formula, symmetry, method, elastic shear modulus [GPa], Young's modulus [GPa], ν, crystal density [g/cm3], K [GPa], universal anisotropy index A^U
CoSmSi2, "Cmcm, No. 63", r²SCAN, 67.6, 173, 0.28, 6.62, 129, 0.18
MgPd2Al, P4/mmm, r²SCAN, 44.2, 119, 0.34, 7.31, 125, 2.4